{"formula": "Al2STeSe", "sg": "Cc", "xc": "DFT (PBEsol)", "calculated band-gap energy [eV]": 2.2}
{"formula": "AuPd2Zn", "sg": "I4/mmm", "xc": "HSEsol", "calculated band-gap energy [eV]": 0.0}
{"formula": "BaSnBiTaO6", "sg": "Cm", "xc": "evGW0@PBEsol", "calculated band-gap energy [eV]": 3.6}
{"formula": "CuInGeS4", "sg": "I-4", "case": "+3% biaxial strain in the (100) plane, other dimensions held", "xc": "DD-RSH-CAM", "calculated band-gap energy [eV]": 2.8}